compound	space group	method	result
ZrNi4Zn8	I4/mmm	r2SCAN	unscreened plasma energy of free electrons 3.94 eV; least unscreened plasma energy over polarisations 3.50 eV; lowest plasmon 13.71 eV; plasmonic quality −ε1/ε2 at 633 nm 0.19; sunlight absorbed by an opaque piece 36 %; daylight through a 10 nm film 26 %
SrRhSi2	P21/m	r2SCAN	unscreened plasma energy of free electrons 3.11 eV; least unscreened plasma energy over polarisations 1.92 eV; lowest plasmon 15.48 eV; sunlight absorbed by an opaque piece 52 %; daylight through a 10 nm film 32 %; width of hyperbolic range 0.00 eV
MgPdIr2O6	Cmmm	r2SCAN	unscreened plasma energy of free electrons 1.86 eV; least unscreened plasma energy over polarisations 1.30 eV; lowest plasmon 10.80 eV; sunlight absorbed by an opaque piece 73 %; daylight through a 10 nm film 71 %; width of hyperbolic range 0.07 eV
Al2ZnZr3	P4/mmm	r2SCAN	unscreened plasma energy of free electrons 4.50 eV; least unscreened plasma energy over polarisations 3.14 eV; lowest plasmon 15.97 eV; sunlight absorbed by an opaque piece 43 %; daylight through a 10 nm film 27 %; width of hyperbolic range 0.00 eV
ZrSe	P63/mmc	r2SCAN	unscreened plasma energy of free electrons 3.34 eV; lowest plasmon 19.84 eV; sunlight absorbed by an opaque piece 46 %; daylight through a 10 nm film 28 %; width of hyperbolic range 0.00 eV; mean interband ε2 from 800 to 2500 nm 34
NiCo4	Immm	r2SCAN	unscreened plasma energy of free electrons 7.28 eV; least unscreened plasma energy over polarisations 7.08 eV; lowest plasmon 12.07 eV; plasmonic quality −ε1/ε2 at 633 nm 0.57; sunlight absorbed by an opaque piece 28 %; daylight through a 10 nm film 23 %
Sn2CuCa2	C2/m	r2SCAN	unscreened plasma energy of free electrons 3.35 eV; least unscreened plasma energy over polarisations 2.74 eV; lowest plasmon 12.76 eV; sunlight absorbed by an opaque piece 52 %; daylight through a 10 nm film 25 %; width of hyperbolic range 0.09 eV
Y5Te4Se	I4/mmm	r2SCAN+rVV10	unscreened plasma energy of free electrons 3.84 eV; least unscreened plasma energy over polarisations 1.17 eV; lowest plasmon 15.90 eV; plasmonic quality −ε1/ε2 at 633 nm 0.26; sunlight absorbed by an opaque piece 50 %; daylight through a 10 nm film 64 %
Hf6CN	P-31c	r2SCAN	unscreened plasma energy of free electrons 2.21 eV; lowest plasmon 17.69 eV; sunlight absorbed by an opaque piece 48 %; daylight through a 10 nm film 24 %; width of hyperbolic range 0.00 eV; mean interband ε2 from 800 to 2500 nm 32
Al4Ag3MgSr2	P-4m2	r2SCAN	unscreened plasma energy of free electrons 5.47 eV; least unscreened plasma energy over polarisations 4.60 eV; lowest plasmon 10.99 eV; plasmonic quality −ε1/ε2 at 633 nm 1.0; sunlight absorbed by an opaque piece 30 %; daylight through a 10 nm film 41 %
Al9Ir3Sr2	Cmcm	r2SCAN	unscreened plasma energy of free electrons 3.15 eV; least unscreened plasma energy over polarisations 1.47 eV; lowest plasmon 16.13 eV; sunlight absorbed by an opaque piece 52 %; daylight through a 10 nm film 30 %; width of hyperbolic range 0.00 eV
Ca3Ni6Sb4As2	Immm	r2SCAN	unscreened plasma energy of free electrons 3.94 eV; least unscreened plasma energy over polarisations 2.56 eV; lowest plasmon 15.38 eV; sunlight absorbed by an opaque piece 47 %; daylight through a 10 nm film 35 %; width of hyperbolic range 0.00 eV